Simulation summary

Within r²SCAN, intermetallic HfNiAu in Cmcm is found to have a gold electric field gradient (V_zz) of -17.7 ×10²¹ V/m², an EFG asymmetry parameter η at the Au site of 0.23, a magnitude of the Au quadrupole coupling constant of 234 MHz and a highest zero-field quadrupole resonance frequency of the Au nuclei of 118 MHz.
Within r²SCAN, the 189Os Mössbauer resonance in HfOsP (hafnium osmium phosphide) in P-62m is found to have a quadrupolar coupling constant at the Os nucleus of 1.54 mm/s, an osmium electric field gradient (V_zz) of 2.16 ×10²¹ V/m² and an EFG asymmetry parameter η at the Os site of 0.52.
Within HSE, Ba2BiF8 (barium bismuth fluoride) in Imm2 is found to have a magnitude of the largest Bi magnetic moment within atomic spheres of 0.14 μ_B and a magnitude of the largest F magnetic moment within atomic spheres of 0.13 μ_B.
YAgSn2Se4 (yttrium silver tin selenide) in P2/m was studied in r2SCAN+SOC (remark: The undoped crystal's own electrons and holes change the coefficient by 10 μV/K or more up to 10¹⁸ per cm³ at 600 K and up to 10¹⁹ at 900 K, and the second set's often at heavier doping and lower temperature too. Those values hang on the gap, and on giving electrons and holes the same relaxation time. r2SCAN usually makes a gap too narrow. HSE06 gives these bands a gap of 0.90 eV), where its S (undoped, 300 K) equals 77 μV K⁻¹.
F on O's site next to P on Ge's site in alpha-quartz GeO2 in P3121 was studied in HSE (remark: shallow levels aren't counted), where its highest charge state in which the defect is stable equals 2 e.
intermetallic SmAgPb in P6_3mc was studied in r²SCAN, where its lowest plasmon frequency equals 11.10 eV and its hyperbolic spectral bandwidth Δ(ħω) equals 0.00 eV.
Within r²SCAN, Sr6ZnIn in I4/mmm is found to have a magnetic moment of 0.00 μB/atom.
intermetallic Ba3AgAu2 in Cmmm was studied in r²SCAN, where its gold electric field gradient (V_zz) equals -2.52 ×10²¹ V/m², its EFG asymmetry parameter η at the Au site equals 0.40, its magnitude of the Au quadrupole coupling constant equals 33.3 MHz and its highest zero-field quadrupole resonance frequency of the Au nuclei equals 17.1 MHz.